{"compound": "isolated neutral Ni–Nb atom pair", "system": "spin-polarized (unrestricted), lowest state found", "method": "scalar-relativistic r²SCAN", "total spin squared ⟨S²⟩ at an interatomic distance of 0.25 Å": 0.75, "total spin squared ⟨S²⟩ at an interatomic distance of 0.3 Å": 0.76, "total spin squared ⟨S²⟩ at an interatomic distance of 0.35 Å": 0.76, "total spin squared ⟨S²⟩ at an interatomic distance of 0.4 Å": 0.75, "total spin squared ⟨S²⟩ at an interatomic distance of 0.45 Å": 0.76, "total spin squared ⟨S²⟩ at an interatomic distance of 0.5 Å": 0.76}
{"compound": "isolated neutral N–Zr atom pair", "system": "spin-polarized (unrestricted), lowest state found", "method": "scalar-relativistic r²SCAN", "total spin squared ⟨S²⟩ at an interatomic distance of 1 Å": 0.75, "total spin squared ⟨S²⟩ at an interatomic distance of 1.1 Å": 0.75, "total spin squared ⟨S²⟩ at an interatomic distance of 1.2 Å": 0.75, "total spin squared ⟨S²⟩ at an interatomic distance of 1.3 Å": 0.75, "total spin squared ⟨S²⟩ at an interatomic distance of 1.4 Å": 0.75, "total spin squared ⟨S²⟩ at an interatomic distance of 1.5 Å": 0.75}
{"compound": "an isolated pair of neutral Zr and Lu atoms", "system": "lowest electronic state found, spin-unrestricted", "method": "scalar-relativistic r²SCAN", "total spin squared ⟨S²⟩ at an interatomic distance of 1.4 Å": 3.76, "total spin squared ⟨S²⟩ at an interatomic distance of 1.5 Å": 3.77, "total spin squared ⟨S²⟩ at an interatomic distance of 1.6 Å": 3.78, "total spin squared ⟨S²⟩ at an interatomic distance of 1.8 Å": 0.78, "total spin squared ⟨S²⟩ at an interatomic distance of 2 Å": 0.76, "total spin squared ⟨S²⟩ at an interatomic distance of 2.2 Å": 3.91}
{"compound": "isolated neutral Ge–W atom pair", "system": "spin-polarized (unrestricted), lowest state found", "method": "scalar-relativistic r²SCAN", "total spin squared ⟨S²⟩ at an interatomic distance of 1.4 Å": 6.02, "total spin squared ⟨S²⟩ at an interatomic distance of 1.5 Å": 6.03, "total spin squared ⟨S²⟩ at an interatomic distance of 1.6 Å": 6.04, "total spin squared ⟨S²⟩ at an interatomic distance of 1.8 Å": 6.07, "total spin squared ⟨S²⟩ at an interatomic distance of 2 Å": 6.19, "total spin squared ⟨S²⟩ at an interatomic distance of 2.2 Å": 6.15}
{"compound": "isolated neutral Si–Pd atom pair", "system": "spin-polarized (unrestricted), lowest state found", "method": "scalar-relativistic r²SCAN", "total spin squared ⟨S²⟩ at an interatomic distance of 1.1 Å": 2.01, "total spin squared ⟨S²⟩ at an interatomic distance of 1.2 Å": 2.01, "total spin squared ⟨S²⟩ at an interatomic distance of 1.3 Å": 2.01, "total spin squared ⟨S²⟩ at an interatomic distance of 1.4 Å": 0.00, "total spin squared ⟨S²⟩ at an interatomic distance of 1.5 Å": 0.00, "total spin squared ⟨S²⟩ at an interatomic distance of 1.6 Å": 0.00}
{"compound": "isolated neutral Si–Cs atom pair", "system": "spin-polarized (unrestricted), lowest state found", "method": "scalar-relativistic r²SCAN", "total spin squared ⟨S²⟩ at an interatomic distance of 0.25 Å": 3.75, "total spin squared ⟨S²⟩ at an interatomic distance of 0.3 Å": 3.75, "total spin squared ⟨S²⟩ at an interatomic distance of 0.35 Å": 3.76, "total spin squared ⟨S²⟩ at an interatomic distance of 0.4 Å": 0.78, "total spin squared ⟨S²⟩ at an interatomic distance of 0.45 Å": 0.77, "total spin squared ⟨S²⟩ at an interatomic distance of 0.5 Å": 3.76}
{"compound": "isolated neutral C–Sb atom pair", "system": "spin-polarized (unrestricted), lowest state found", "method": "scalar-relativistic r²SCAN", "total spin squared ⟨S²⟩ at an interatomic distance of 0.2 Å": 0.75, "total spin squared ⟨S²⟩ at an interatomic distance of 0.25 Å": 0.76, "total spin squared ⟨S²⟩ at an interatomic distance of 0.3 Å": 0.76, "total spin squared ⟨S²⟩ at an interatomic distance of 0.35 Å": 0.76, "total spin squared ⟨S²⟩ at an interatomic distance of 0.4 Å": 0.75, "total spin squared ⟨S²⟩ at an interatomic distance of 0.45 Å": 0.75}
{"compound": "isolated neutral Ru–Au atom pair", "system": "spin-polarized (unrestricted), lowest state found", "method": "scalar-relativistic r²SCAN", "total spin squared ⟨S²⟩ at an interatomic distance of 0.4 Å": 8.76, "total spin squared ⟨S²⟩ at an interatomic distance of 0.45 Å": 4.25, "total spin squared ⟨S²⟩ at an interatomic distance of 0.5 Å": 0.75, "total spin squared ⟨S²⟩ at an interatomic distance of 0.6 Å": 0.76, "total spin squared ⟨S²⟩ at an interatomic distance of 0.7 Å": 3.76, "total spin squared ⟨S²⟩ at an interatomic distance of 0.8 Å": 3.76}